First-principles data

[r2SCAN+rVV10] tetragonal cesium lead tribromide (CsPbBr3) [No. 127]: ΔE(VB1–VB2) = 1.08 eV
[r2SCAN+rVV10] hexagonal ordered W0.5Mo0.5SeS [No. 187]: ΔE_hull = 44 meV/atom, E_coh per atom = 5.12 eV atom⁻¹, density = 7.19 g/cm³, SOC-corrected formation energy = -0.778 eV atom⁻¹